Calculated properties

* indium monochloride (InCl) (space group Cm, No. 8): r²SCAN magnetic moment per atom 0.00 μB per atom
* FeB-type YCu (space group Pnma), (101) surface: r²SCAN specific surface energy 1.22 J/m2
* HgZr2TiS6 (space group P3m1): r²SCAN volume 23.9 A^3/atom
* cadmium dichloride (CdCl2) (space group R-3m, No. 166): DD-RSH-CAM with spin-orbit coupling calculated DD-RSH-CAM Eg(min. direct) − Eg(fundamental) 0.16 eV
* LaRhIn (space group P-62m), (11-21) surface: RPBE (remark: on the LaRh side of (11−21), nearest to Rh) RPBE energy barrier for dissociative chemisorption of N2(g) 1.21 eV, transition-state energy ETS for dissociative adsorption of N2 with the RPBE functional 1.21 eV, DFT-RPBE energy of side-by-side N2 dissociation products -0.02 eV
* VBeRbO4 (space group F-43m, No. 216): PBE0 calculated bandgap energy 5.81 eV
* Rh2Ti2Ba (space group I4/mmm, No. 139): r²SCAN magnetic moment per atom 0.00 μB per atom
* Ni2Cu3Al6 (space group P-3m1): r²SCAN crystallographic density Dx 5.38 g/cm³, energy above the convex hull of competing phases 20 meV atom⁻¹, cohesive energy (E_coh) 4.27 eV/atom, density of states at the Fermi level 0.27 per eV per atom